HSE06 gives Li₄TaNbV₂S₈ (space group Imm2) (remark: doubtful: it includes the strain energy of another functional's geometry) an energy of mixing from Li2NbVS4 and Li2TaVS4 in the P-6m2 structure of -0.733 meV/atom.